Computed values

the gas-phase dissociative electron attachment e⁻ + BHFCl → BHF⁻ + Cl was studied in r²SCAN-D4//ωB97X-D3(BJ) (remark: not checked against measurements), where its thermodynamic threshold (T = 0 K) equals 5.10 eV.
the In + In system (two neutral atoms in free space) (lowest state found, referenced to the free atoms) was studied in scalar-relativistic r²SCAN (remark: not checked against measurements), where its interatomic potential energy U(r) at r = 0.8 Å equals 672.0 eV, its interatomic potential energy U(r) at r = 0.9 Å equals 424.1 eV, its interatomic potential energy U(r) at r = 1 Å equals 275.9 eV, its interatomic potential energy U(r) at r = 1.1 Å equals 181.4 eV, its interatomic potential energy U(r) at r = 1.2 Å equals 117.0 eV and its interatomic potential energy U(r) at r = 1.3 Å equals 75.24 eV.
Within r²SCAN with spin–orbit coupling, B2 Ru1 Y1 (Pnma) (at the r2SCAN equilibrium geometry, lattice constants ordered b < a < c) is found to have a product of bulk resistivity and electron mean free path for current along a, with constant mean free path of 24.4 ×10⁻¹⁶ Ω m², a ρλ along the b axis at constant λ of 21.6 ×10⁻¹⁶ Ω m², a product of bulk resistivity and electron mean free path for current along c, with constant mean free path of 26.1 ×10⁻¹⁶ Ω m² and a ρ×λ figure of merit (constant mean free path, from the isotropic average of the conductivity tensor) of 23.9 ×10⁻¹⁶ Ω m².
Within r²SCAN-D4//ωB97X-D3(BJ), dissociative electron attachment to gas-phase CClBr$_3$ yielding Br⁻ and CClBr$_2$ (remark: not checked against measurements) is found to have a thermodynamic threshold (T = 0 K) of -1.24 eV.